bare TiN(100) slab, tricarbonyl(cycloheptatriene)molybdenum adsorbed on a full inhibitor layer of 3-hexyne (bound by hexyne → C6H9* + ½ H2; 2.8 per nm²), less one molecule per cell,, A = 1.78 nm², P = 10 Pa
functional: transition-state theory on rev-vdW-DF2//r²SCAN+rVV10
remark: not checked against measurements; its electronic state is in doubt; with estimated vibrations
log10 of the equilibrium fractional coverage by the intact molecule at 250 °C, ignoring reactions: -7.0

amorphous HfO2 with 6.7 OH per nm², (cyclopentadienyl)trimethoxohafnium adsorbed on a full inhibitor layer of aniline (bound by aniline + OH* → C6H6N* + H2O; 4.2 per nm²), 1.19 nm² cell, gas at 10 Pa
functional: transition-state theory on rev-vdW-DF2//r²SCAN+rVV10
remark: not checked against measurements; one patch of a glass that a learned potential made; with estimated vibrations
log10 of the equilibrium fractional coverage by the intact molecule at 250 °C, ignoring reactions: -9.7